Simulation summary

According to r2SCAN+rVV10, I4/mcm SrS2(112) on P63/mmc InGaO3(0001) has a work of separation of 1.13 J/m², a shortest distance across of 2.34 Å and an interface dipole of -1.26 eV. At the r2SCAN+rVV10 level, chromium aluminum carbide (0001)/zirconium nitride (100) shows a work of separation of 2.91 J/m², a shortest distance across of 2.11 Å and a contact potential of 2.51 eV.